When the ionizing electron–molecule collision e + Sr(O2CH) → O2CH + Sr⁺ + 2e in the gas phase is calculated with B2GP-PLYP-D3(BJ)//ωB97X-D3(BJ) (remark: not checked against measurements), the thermochemical threshold Eth(0 K) is 10.51 eV.

We ran DFT-PBEsol on polar o-phase ZrO2 (Pca2_1) doped with Y on 6.25% of cation sites, with 1.56% of the O sites vacant for charge compensation and a further 3.12% vacant uncompensated (stress-free boundary conditions, one quasirandom Zr30Y2O61 simulation cell, whole-cell polarization switching that swaps polar and spacer layers) (remark: not checked against measurements; an electronic state is unsure) and found that its relative energy of the reversed state (initial state = 0, dopants not redistributed) is 11.1 meV per formula unit.

When the gas-phase reaction ZrCl3(OAc) → ZrCl3 + OAc is calculated with a collision-limit estimate on ωB97M-V//PBE0-D3(BJ) (remark: not checked against measurements), the upper limit of log10 k∞ (k∞ in s⁻¹) at 200 °C is -38.4, the upper limit of log10 k∞ (k∞ in s⁻¹) at 300 °C is -28.4 and the upper limit of log10 k∞ (k∞ in s⁻¹) at 400 °C is -21.4.

We ran transition-state theory on r²SCAN+rVV10 on one CO2 molecule in amorphous SiBCN with 8% H (modelled as Si28B24N54C8H10) (remark: not checked against measurements; the glass is a bond-switching model; for the intact gas, which may also react with the glass; may be too low, as a cell with no path isn't counted; uncertain by an order of magnitude or more; a real film may be far more permeable; in some cells the gas reacts beyond the saddle) and found that its log10 permeability in mol/(m s Pa) at 200 °C (dilute-gas limit, median of 3 cells) is -23.9 and its log10 permeability in mol/(m s Pa) at 400 °C (dilute-gas limit, median of 3 cells) is -21.4.

We ran r²SCAN on r²SCAN+rVV10 geometries on an O atom (in OH; bonded to H, and to Ta of the surface) of reacted acetylacetone (enol) (split into C5H7O (on Ta) and OH (on Ta)) on bare cubic TaN(100), distorted (coverage 0.65 per nm²) (remark: the thin slab distorts; the surface is metastable, as it has a lower form; other products may be lower) and found that its ground-state Bader charge of O is -1.21 e, its q_Bader(O) with the core hole (hole charge included) is -0.86 e and its increase in the adsorbate's Bader electron population with the core hole (an overestimate of the charge transfer) is 0.59.

We ran optB88-vdW//rev-vdW-DF2 on the reaction Al(CH3)3* → Al(CH3)2* + CH3* on Al/Ni-terminated NiAl(110) precovered with 7.5 Cl per nm² (lateral cell area: 0.94 nm²) (remark: the same calculation in rev-vdW-DF2 missed its lab check on clean surfaces' barriers; the layer rearranges into a higher form than its reference, and a lower one may exist) and found that its transition-state energy relative to the separately adsorbed products is 1.24 eV.

When gaseous Ti(OH)3 (name: trihydroxotitanium) is calculated with ωB97X-D3(BJ), the Ti partial atomic charge (Hirshfeld) is 0.62 e, the partial charge per OH ligand by Hirshfeld partitioning is -0.21 e, the Ti Hirshfeld spin population is 0.98 and the net Hirshfeld spin on each coordinated OH group is 0.01.

We ran LDA on r²SCAN+rVV10 geometries on a Pca2_1 Hf0.5Zr0.5O2 (111) slab in vacuum (5 cation layers) (polar axis: c, ordering: alternate Hf/Zr planes, surface substitution: O → 2 Cl, count on each face: 1 per 45 Å² cell) (remark: not checked against measurements; includes the effect of the field from its faces' net charge; it may have no barrier to the lower form; only metastable) and found that its surface excess energy per unit area, averaged over the top and bottom surfaces and referenced to the crystal and free HCl and H2O at 0 K is 0.886 J m-2, its total energy referenced to the monoclinic (P21/c) bulk crystal and isolated HCl and H2O at T = 0 K is 294.3 meV per cation and its ΔE per O → 2 Cl exchange vs. the bare slab (HCl in, H2O out, negative if favorable) is -1.995 eV.